DFT results

LDA gives the (11-20) surface plane of GaAlAsBi (R3m, rhombohedral) (d_slab = 4.3 Å) an ionization potential of 5.2 eV.

AM05 gives the (010) surface plane of NbW2Mo2 (Fmm2, orthorhombic) (d_slab = 4.5 Å) a work function of 4.2 eV.